Computed values

Within PBEsol, BaSr2Cu6Al3 intermetallic (space group C2/m) is found to have a volume of 21.1 Å³/atom.

Within HSE06, indium aluminum oxide (InAlO3) (space group R3c) (on the lattice of BiAlO3) is found to have a calculated band gap of 3.53 eV.

rubidium cadmium trichloride (space group P63/mmc) (+1.5% biaxial strain in the (10-10) plane) was studied in HSE06, where its calculated smallest direct gap equals 4.851 eV, its energy relative to the unstrained cell equals 1.278 meV/atom and its mean in-plane stress, positive in tension equals 0.434 GPa.

Within PBEsol+DMFT, vanadium tungsten carbide (VW2C2) (space group Immm) is found to have a calculated band gap of 0.00 eV.